Calculated properties

1. ordered Ta1.5Nb0.5Cr in P4/mmm: DFT (LDA) average DOS within approximately ±0.2 eV of the Fermi level 1.002 states/eV per atom